BiAgS₂ (space group Pnma) / r²SCAN / shear modulus 11 GPa / Young's modulus 31 GPa
Ga₄ZnPt₄Si₃ (space group P-42m), (111) facet, slab: large / r²SCAN / adsorption energy of H by r2SCAN -0.52 eV / adsorption energy of CO by r2SCAN -0.70 eV / adsorption energy of H less that of CO by r2SCAN 0.17 eV
ZnV2O6 (space group P42/mnm) / r²SCAN+rVV10 / density 4.95 g/cm³ / cohesive energy 5.45 eV/atom [experimental value: ZnV2O6 (C2): density = 4350 kg/m³]
W3TeSe5 (space group Cm) / G0W0 with spin-orbit coupling / calculated band gap 1.26 eV
MnYRbTe₃ (space group Cmcm) / r²SCAN+rVV10 / volume 34.3 Å³ per atom
Ge₆N₇ (space group P6/m) / r²SCAN / net moment 0.00 μB per atom
Cd₂Pd₂Ba (space group I4/mmm) / r²SCAN / density 7.94 g/cm³ / energy above competing phases 39 meV/atom / cohesive energy 2.99 eV/atom / states at Fermi level 0.34 per eV per atom
HfSc₂HgS₆ (space group Imma) / HSE06 / calculated band gap 1.61 eV